Simulation summary

Formula	Space group	System	Theory	Remark	Result	observed
Ti2SiC	P63/mmc	dilute Nb solute	r²SCAN	-	Nb solution energy E<sub>sol</sub> -1.09 eV; ΔH<sub>sol</sub>(Nb) at saturation 0.22 eV; change in supercell volume due to one Nb atom 2.0 Å3	-
trigonal Te	P3<sub>1</sub>21	-	QSGW with the vertex	-	E<sub>g</sub> (QSGW with vertex corrections) 0.56 eV; lowest direct QP bandgap (QSGW incl. vertex correction) 0.59 eV	band gap 0.34 eV (298 K), band gap 0.33 eV (hexagonal)
tetragonal Cd<sub>2</sub>AuGaSe<sub>4</sub>	I-42m	-	r²SCAN+rVV10	-	calculated minimum direct energy gap 0.26 eV	-
rhombohedral ZnZrF<sub>6</sub>	R-3	-	r²SCAN+U, scaled to measurement	-	Mn²⁺ emission energy (r2SCAN+U) 2.11 eV	-
tetragonal Ti<sub>4</sub>MoC<sub>4</sub>	I4/m	isolated Fe solute atom	r²SCAN	-	Fe solution energy E<sub>sol</sub> 0.78 eV; ΔH<sub>sol</sub>(Fe) at saturation 0.78 eV; change in supercell volume due to one Fe atom -2.5 Å3	-
tetragonal InSi<sub>2</sub>Sb(112) surface	I-42d	-	r²SCAN+rVV10	-	γ<sub>surf</sub> 0.80 J/m²	-
tetragonal MgZrAl<sub>2</sub>	P4/mmm	-	r²SCAN	-	shear modulus of elasticity 75 GPa; Young's modulus of elasticity 177 GPa	-
HfTaB2	Pmmn	-	r²SCAN	-	mass per unit volume 13.17 g cm⁻³; energy relative to the most stable decomposition products 29 meV atom⁻¹; cohesive energy per atom 7.49 eV/atom; electronic density of states at the Fermi level N(E<sub>F</sub>) 0.46 per eV per atom	-
monoclinic BiCuO<sub>2</sub>(001) surface	P2<sub>1</sub>/m	-	r²SCAN+rVV10	-	γ<sub>surf</sub> 0.34 J/m²	-
spinel MnCr<sub>2</sub>S<sub>4</sub>(111) surface	Fd-3m	-	r²SCAN	-	r2SCAN molecular adsorption energy of H<sub>2</sub>O -1.30 eV	-
rhombohedral AlCrO<sub>3</sub>	R-3	-	HSE	-	calculated minimum direct energy gap 5.37 eV	-
monoclinic PtRu<sub>11</sub>O<sub>48</sub>	C2	-	r²SCAN+rVV10	-	shear modulus of elasticity 12 GPa; Young's modulus of elasticity 28 GPa	-
orthorhombic MgTi<sub>3</sub>N<sub>4</sub>	Cmmm	-	r²SCAN	-	magnetization M 0.00 μB per atom	-
orthorhombic Ag<sub>2</sub>SiS<sub>3</sub>	Cmc2<sub>1</sub>	neutral vacancy on the Ag sublattice (V<sub>Ag</sub>)	r²SCAN with the RPA's correction	-	RPA-corrected E<sub>f</sub>(V_Ag) 1.21 eV	-
orthorhombic Sr<sub>2</sub>Ga<sub>3</sub>Ge	Fmmm	-	r²SCAN	-	mass per unit volume 5.02 g cm⁻³; energy relative to the most stable decomposition products -15 meV atom⁻¹; cohesive energy per atom 3.31 eV/atom; electronic density of states at the Fermi level N(E<sub>F</sub>) 0.22 per eV per atom	-
orthorhombic Ba<sub>4</sub>Cu<sub>2</sub>O<sub>7</sub>	Cmmm	-	HSE	-	calculated minimum direct energy gap 2.09 eV; calculated fundamental gap including spin–orbit effects 1.99 eV	-
tetragonal Be<sub>7</sub>ZnSn<sub>8</sub>Sb<sub>16</sub>	I-4	-	HSEsol	-	atomic volume 27.6 A^3/atom	-
Ag6NdZn6(110) surface	Immm	-	r²SCAN	-	γ<sub>surf</sub> 1.06 J/m²	-
AlB2-type TiB2	P6/mmm	dilute Zr solute	r²SCAN	-	Zr solution energy E<sub>sol</sub> -2.62 eV; ΔH<sub>sol</sub>(Zr) at saturation 0.57 eV; change in supercell volume due to one Zr atom 5.8 Å3	-
Ga4GeAs2Se	I-42m	-	HSE	-	calculated bandgap 1.35 eV	-
tetragonal Sr<sub>3</sub>In<sub>2</sub>O<sub>6</sub>	I4/mmm	-	r²SCAN	or more	hole effective mass in the heaviest direction 50 m_0	-
trigonal Bi<sub>2</sub>Ge<sub>2</sub>Se<sub>5</sub>	P-3m1	-	r²SCAN	-	E<sub>f</sub> -0.29 eV/atom	-
cubic Mo<sub>3</sub>Al<sub>2</sub>C(210) surface	P4<sub>1</sub>32	-	r²SCAN+rVV10	-	γ<sub>surf</sub> 2.70 J/m²	-
Ti3InC2	P63/mmc	-	r²SCAN	-	E<sub>f</sub> -0.89 eV/atom	-